Crystal, Symmetry, Case, Functional, Remark, Result, experiment
A15 Nb3Pt, -, -, r2SCAN, -, density 11.38 g cm⁻³; average nearest-neighbour interatomic distance 2.662 Å; a 5.171 Å; mean bond length between the Nb site and its 14 nearest neighbours 3.005 Å, "density 11.5 g/cm³, a = 5.153 Å"
tetragonal Au2CoSn, "P4/mmm, tetragonal", -, PBEsol, -, density 13.87 g cm⁻³; a 3.515 Å; mean bond length between the Co site and its 10 nearest neighbours 2.800 Å, -
rhombohedral HgPbF6, "R-3, rhombohedral", -, r2SCAN, -, density 6.825 g cm⁻³; average nearest-neighbour interatomic distance 2.114 Å; a 5.260 Å; lattice parameter c 15.90 Å; mean bond length between the Pb site and its 6 nearest neighbours 2.087 Å, -
hexagonal Cd2CoSn, "P63/mmc, hexagonal", -, PBEsol, -, density 9.107 g cm⁻³; average nearest-neighbour interatomic distance 2.669 Å; a 4.398 Å; lattice parameter c 8.762 Å; mean bond length between the Cd site and its 11 nearest neighbours 2.942 Å, -
tetragonal Y4Pt4GaSn, "P4/mnc, tetragonal", -, r2SCAN, -, density 10.20 g cm⁻³; average nearest-neighbour interatomic distance 2.859 Å; a 7.677 Å; lattice parameter c 7.318 Å, -
trigonal Zn3Al3Si2TaO14, "P321, trigonal", -, HSE06, -, density 4.987 g cm⁻³; average nearest-neighbour interatomic distance 1.755 Å; a 7.736 Å; lattice parameter c 4.742 Å; mean bond length between the Zn site and its 8 nearest neighbours 2.415 Å, -
Ru8Sn, I4/mmm, -, PBEsol, -, density 12.15 g cm⁻³; average nearest-neighbour interatomic distance 2.572 Å; a 8.139 Å; lattice parameter c 3.825 Å; mean bond length between the Ru site and its 12 nearest neighbours 2.702 Å, -
triclinic Ag2Sn3PbAs6, "P1, triclinic", -, r2SCAN, -, density 6.015 g cm⁻³; average nearest-neighbour interatomic distance 2.588 Å; a 7.410 Å; length of lattice vector b 7.439 Å; lattice parameter c 7.470 Å; mean bond length between the Pb site and its 4 nearest neighbours 2.748 Å, -
monoclinic CuZn2AlTe4, "C2, monoclinic", -, HSE06, -, density 5.384 g cm⁻³; average nearest-neighbour interatomic distance 2.615 Å, -
hexagonal Cs5KAs2, "P-6m2, hexagonal", -, r2SCAN, -, density 3.781 g cm⁻³; average nearest-neighbour interatomic distance 3.676 Å; a 6.160 Å; lattice parameter c 11.40 Å; mean bond length between the As site and its 11 nearest neighbours 3.861 Å, -
trigonal V3TaS2Se4Te2, "P3m1, trigonal", -, r2SCAN+D3(BJ), -, density 6.278 g cm⁻³; average nearest-neighbour interatomic distance 2.510 Å; a 3.395 Å; lattice parameter c 51.36 Å; mean bond length between the V site and its 6 nearest neighbours 2.524 Å, -
tetragonal TiNi2Pt, "P4/mmm, tetragonal", -, PBEsol, -, density 11.96 g cm⁻³; average nearest-neighbour interatomic distance 2.603 Å; a 3.691 Å; lattice parameter c 3.672 Å; mean bond length between the Ni site and its 12 nearest neighbours 2.605 Å, -
FeNb2S6, Cm, Cm order with 56% unlike pairs, r2SCAN+D3(BJ), -, density 4.376 g cm⁻³; average nearest-neighbour interatomic distance 2.356 Å; a 12.21 Å; length of lattice vector b 9.796 Å; lattice parameter c 5.578 Å; lattice angle β of the conventional cell 99.12 °, -
orthorhombic SrGaF5, "Immm, orthorhombic", -, HSE06, -, density 3.731 g cm⁻³; average nearest-neighbour interatomic distance 1.956 Å; a 3.946 Å; length of lattice vector b 6.753 Å; lattice parameter c 8.428 Å; mean bond length between the Ga site and its 6 nearest neighbours 1.909 Å, -
cubic Ba2IrPtSe6, "Fm-3m, cubic", -, r2SCAN, -, density 7.328 g cm⁻³; average nearest-neighbour interatomic distance 2.727 Å; a 10.10 Å; mean bond length between the Se site and its 2 nearest neighbours 2.524 Å, -
rhombohedral LaCrS3, "R-3, rhombohedral", -, r2SCAN, -, density 4.700 g cm⁻³; average nearest-neighbour interatomic distance 2.488 Å; a 6.785 Å; lattice parameter c 15.26 Å; mean bond length between the S site and its 2 nearest neighbours 2.402 Å, "LaCrS3 (triclinic): density 4.24 g/cm³ (single crystal, X-ray density)"
Sr2NiTaO6, Fm-3m, spins alternating (111) planes, r2SCAN, -, density 7.041 g cm⁻³; average nearest-neighbour interatomic distance 2.115 Å, -
monoclinic VSn2S2Te2Se2, "C2/m, monoclinic", -, rev-vdW-DF2, -, density 5.595 g cm⁻³; average nearest-neighbour interatomic distance 2.586 Å; a 14.24 Å; length of lattice vector b 3.638 Å; lattice parameter c 8.913 Å; lattice angle β of the conventional cell 100.2 °, -
Zr4IrZn3, Pmmm, -, PBEsol, -, density 8.870 g cm⁻³; average nearest-neighbour interatomic distance 2.835 Å; a 3.613 Å; length of lattice vector b 4.426 Å; lattice parameter c 8.820 Å; mean distance between the Zr site and its first-shell neighbors 3.007 Å, -
triclinic B2Al3InN6, "P1, triclinic", -, PBEsol, -, density 4.433 g cm⁻³; average nearest-neighbour interatomic distance 1.703 Å; a 5.120 Å; length of lattice vector b 5.150 Å; lattice parameter c 5.193 Å; mean bond length between the B site and its 4 nearest neighbours 1.631 Å, -
Al3P2As, C2/m, C2/m order, r2SCAN, -, density 3.605 g cm⁻³; average nearest-neighbour interatomic distance 2.523 Å; a 6.245 Å; length of lattice vector b 10.81 Å; lattice parameter c 6.306 Å; lattice angle β of the conventional cell 109.6 °, -
orthorhombic Zr2TaGe6, "C222, orthorhombic", -, r2SCAN, -, density 8.514 g cm⁻³; average nearest-neighbour interatomic distance 2.715 Å; a 5.068 Å; length of lattice vector b 8.836 Å; lattice parameter c 6.961 Å; mean bond length between the Zr site and its 10 nearest neighbours 2.870 Å, -
YBi, Pm-3m, -, r2SCAN, -, density 8.439 g cm⁻³; average nearest-neighbour interatomic distance 3.364 Å; a 3.884 Å; mean bond length between the Bi site and its 8 nearest neighbours 3.364 Å, -
tetragonal Ti3Ru2Ir, "I4/mmm, tetragonal", "I4/mmm ordering, 56% unlike pairs", r2SCAN, -, density 10.22 g cm⁻³; average nearest-neighbour interatomic distance 2.657 Å; a 4.348 Å; lattice parameter c 18.50 Å, -
hexagonal TaMo2, "P63/mmc, hexagonal", -, r2SCAN, doubtful, density 12.16 g cm⁻³, -
V6AlGa, Amm2, -, r2SCAN, -, density 6.143 g cm⁻³; average nearest-neighbour interatomic distance 2.559 Å; a 4.285 Å; length of lattice vector b 5.765 Å; lattice parameter c 8.806 Å; mean bond length between the V site and its 14 nearest neighbours 2.780 Å, -
VCrMo2C2N2, P-3m1, -, r2SCAN, -, density 7.688 g cm⁻³; average nearest-neighbour interatomic distance 2.091 Å; a 2.806 Å; lattice parameter c 21.98 Å; mean bond length between the V site and its 6 nearest neighbours 2.091 Å, -
orthorhombic Fe6Co5Ni, "Immm, orthorhombic", -, PBEsol, -, density 8.674 g cm⁻³; average nearest-neighbour interatomic distance 2.417 Å; a 3.954 Å; length of lattice vector b 5.616 Å; lattice parameter c 11.87 Å; mean bond length between the Co site and its 12 nearest neighbours 2.548 Å, -
Sn3Cd3SSe5, P3m1, -, r2SCAN, -, density 4.823 g cm⁻³; average nearest-neighbour interatomic distance 2.713 Å; a 4.299 Å; lattice parameter c 24.10 Å; mean bond length between the Sn site and its 4 nearest neighbours 2.892 Å, -
trigonal RaP2O6, "P-31m, trigonal", -, HSE06, -, density 5.873 g cm⁻³; average nearest-neighbour interatomic distance 1.817 Å; a 4.561 Å; lattice parameter c 6.027 Å; mean bond length between the P site and its 6 nearest neighbours 1.704 Å, -
orthorhombic Nb6V5Ni, "Immm, orthorhombic", -, r2SCAN, -, density 7.798 g cm⁻³; average nearest-neighbour interatomic distance 2.652 Å; a 4.564 Å; length of lattice vector b 6.283 Å; lattice parameter c 12.94 Å; mean distance between the V site and its first-shell neighbors 2.817 Å, -
monoclinic Sc3Pt4Zn2, "C2/m, monoclinic", -, r2SCAN, -, density 11.40 g cm⁻³; average nearest-neighbour interatomic distance 2.623 Å; a 7.833 Å; length of lattice vector b 4.653 Å; lattice parameter c 8.508 Å; lattice angle β of the conventional cell 100.7 °, -